Relaxed structures from a DFT study of the gas-phase ligand exchange In(C2H5)2F + Zn(C2H5)2 → In(C2H5)3 + Zn(C2H5)F

They can include metastable forms and fragments. Learned potentials proposed many of the starting structures.

A free molecule (4 C, 1 F, 10 H and 1 In atoms, singlet), relaxed in ωB97X-D3(BJ):
16
pbc="F F F"
In 0.076 -0.011 -0.064
C -0.715 0.723 -1.902
H -0.093 0.356 -2.735
H -0.586 1.819 -1.891
C -2.188 0.348 -2.09
H -2.324 -0.743 -2.158
H -2.603 0.789 -3.012
H -2.803 0.689 -1.243
C 1.823 -0.512 1.05
H 2.103 -1.537 0.752
H 2.659 0.134 0.737
C 1.582 -0.433 2.561
H 1.362 0.597 2.885
H 0.723 -1.051 2.865
H 2.464 -0.773 3.13
F -1.478 -0.396 1.118

An intermediate (8 C, 1 F, 20 H, 1 In and 1 Zn atoms, singlet), relaxed in ωB97X-D3(BJ):
31
pbc="F F F"
In -0.201 -1.692 0.192
C 1.917 -1.681 0.483
H 2.144 -1.785 1.557
H 2.339 -2.572 -0.008
C 2.54 -0.404 -0.091
H 2.328 -0.299 -1.167
H 3.635 -0.383 0.033
H 2.153 0.502 0.409
C -1.992 -2.848 0.199
H -2.172 -3.24 1.214
H -1.843 -3.727 -0.45
C -3.18 -2.011 -0.287
H -4.117 -2.594 -0.305
H -3.009 -1.624 -1.304
H -3.356 -1.138 0.365
F -0.351 -0.601 -1.636
Zn -0.304 1.06 -0.497
C 0.182 2.785 -1.301
H 0.47 3.502 -0.512
H -0.721 3.214 -1.772
C 1.304 2.667 -2.344
H 2.241 2.298 -1.895
H 1.537 3.634 -2.824
H 1.038 1.96 -3.148
C -0.874 0.367 1.408
H -1.396 -0.505 1.85
H -1.725 1.074 1.327
C 0.146 0.902 2.426
H 0.981 0.199 2.569
H 0.589 1.855 2.093
H -0.304 1.083 3.417

An intermediate (8 C, 1 F, 20 H, 1 In and 1 Zn atoms, singlet), relaxed in ωB97X-D3(BJ):
31
pbc="F F F"
In 1.31 -0.744 -0.684
C 0.551 -0.689 -2.684
H 0.625 -1.699 -3.118
H 1.19 -0.037 -3.302
C -0.902 -0.203 -2.701
H -1.554 -0.853 -2.095
H -1.326 -0.18 -3.719
H -0.994 0.823 -2.302
C 2.941 -1.308 0.568
H 3.57 -2.037 0.031
H 3.573 -0.419 0.729
C 2.463 -1.888 1.905
H 1.844 -1.169 2.464
H 1.841 -2.784 1.759
H 3.31 -2.169 2.555
F -0.418 -1.451 0.343
Zn -1.003 0.477 0.423
C 0.794 1.54 0.119
H 0.18 2.366 -0.288
H 1.654 1.57 -0.581
C 1.299 1.907 1.526
H 0.467 2.012 2.243
H 1.966 1.131 1.93
H 1.854 2.86 1.539
C -2.869 0.894 0.871
H -3.078 1.961 0.678
H -3.003 0.757 1.96
C -3.872 0.011 0.112
H -3.806 0.163 -0.979
H -4.918 0.216 0.402
H -3.688 -1.061 0.295
